Computed values

| Compound | System | Theory | E_surf [J/m²] | measured |
|---|---|---|---|---|
| 2H-Ag | (10-11) surface plane | r2SCAN | 1.0 | Ag (Fm-3m): mean surface energy = 1.14 J/m² (crystal-vapor) |